Calculated properties

crystal	space group	theory	result
Pd4PtAu3	I4/mmm	r2SCAN	N_4d(EF) of Pd in states/(eV·Pd atom) 0.80; N_5d(EF) of Pt in states/(eV·Pt atom) 1.11; N_5d(EF) of Au in states/(eV·Au atom) 0.18
NiAu2Te2	Ibam	r2SCAN	N_3d(EF) of Ni in states/(eV·Ni atom) 0.86; N_5d(EF) of Au in states/(eV·Au atom) 0.20; N_5s(EF) of Te in states/(eV·Te atom) 0.030; N_5p(EF) of Te in states/(eV·Te atom) 0.70
BaCa2MgAu4	R-3m	r2SCAN	N_5d(EF) of Ba in states/(eV·Ba atom) 0.99; N_3d(EF) of Ca in states/(eV·Ca atom) 0.54; N_5d(EF) of Au in states/(eV·Au atom) 0.040
Ba₂IrO₄	I4/mmm	r2SCAN	N_5d(EF) of Ba in states/(eV·Ba atom) 0.053; N_5d(EF) of Ir in states/(eV·Ir atom) 1.45; N_2p(EF) of O in states/(eV·O atom) 0.25
Mg₃PtGa₃	C2/m	r2SCAN	N_5d(EF) of Pt in states/(eV·Pt atom) 0.14; N_4s(EF) of Ga in states/(eV·Ga atom) 0.054; N_4p(EF) of Ga in states/(eV·Ga atom) 0.37
Sr₂Pd₂Pt	Immm	r2SCAN	N_4d(EF) of Sr in states/(eV·Sr atom) 0.18; N_4d(EF) of Pd in states/(eV·Pd atom) 0.18; N_5d(EF) of Pt in states/(eV·Pt atom) 0.29
MgPt₂Sn₂	C2/m	r2SCAN	N_5d(EF) of Pt in states/(eV·Pt atom) 0.17; N_5s(EF) of Sn in states/(eV·Sn atom) 0.070; N_5p(EF) of Sn in states/(eV·Sn atom) 0.24
Y₃Mg₂Au₃	P6₃/mcm	r2SCAN	N_4d(EF) of Y in states/(eV·Y atom) 1.12; N_5d(EF) of Au in states/(eV·Au atom) 0.054
La₃CuGe₃	Imm2	r2SCAN	N_5d(EF) of La in states/(eV·La atom) 0.72; N_4f(EF) of La in states/(eV·La atom) 0.062; N_3d(EF) of Cu in states/(eV·Cu atom) 0.081; N_4s(EF) of Ge in states/(eV·Ge atom) 0.018; N_4p(EF) of Ge in states/(eV·Ge atom) 0.17
Pd₄AgB	Immm	r2SCAN	N_4d(EF) of Pd in states/(eV·Pd atom) 0.24; N_4d(EF) of Ag in states/(eV·Ag atom) 0.081; N_2p(EF) of B in states/(eV·B atom) 0.22
Ba₂CuAu₄Ga₃	P4̄m2	r2SCAN	N_5d(EF) of Ba in states/(eV·Ba atom) 0.62; N_3d(EF) of Cu in states/(eV·Cu atom) 0.095; N_5d(EF) of Au in states/(eV·Au atom) 0.10; N_4s(EF) of Ga in states/(eV·Ga atom) 0.057; N_4p(EF) of Ga in states/(eV·Ga atom) 0.88
La₂Ni₃AuSn₄	P4̄m2	r2SCAN	N_5d(EF) of La in states/(eV·La atom) 0.65; N_4f(EF) of La in states/(eV·La atom) 0.089; N_3d(EF) of Ni in states/(eV·Ni atom) 0.55; N_5d(EF) of Au in states/(eV·Au atom) 0.097; N_5s(EF) of Sn in states/(eV·Sn atom) 0.039; N_5p(EF) of Sn in states/(eV·Sn atom) 0.31
Ni2RhZn	Cmmm	r2SCAN	N_3d(EF) of Ni in states/(eV·Ni atom) 0.95; N_4d(EF) of Rh in states/(eV·Rh atom) 1.18; N_3d(EF) of Zn in states/(eV·Zn atom) 0.013
Sc₆Co₁₆Si₇	Fm3̄m	r2SCAN	N_3d(EF) of Sc in states/(eV·Sc atom) 0.56; N_3d(EF) of Co in states/(eV·Co atom) 0.71; N_3p(EF) of Si in states/(eV·Si atom) 0.29
Ti₄IrZn₃	P4/mmm	r2SCAN	N_3d(EF) of Ti in states/(eV·Ti atom) 0.90; N_5d(EF) of Ir in states/(eV·Ir atom) 0.42; N_3d(EF) of Zn in states/(eV·Zn atom) 0.012
BaIn₂Sb₂	R3̄m	r²SCAN+rVV10	N_5d(EF) of Ba in states/(eV·Ba atom) 0.001; N_5s(EF) of In in states/(eV·In atom) 0.002; N_5p(EF) of In in states/(eV·In atom) 0.001; N_5s(EF) of Sb in states/(eV·Sb atom) 0.001; N_5p(EF) of Sb in states/(eV·Sb atom) 0.005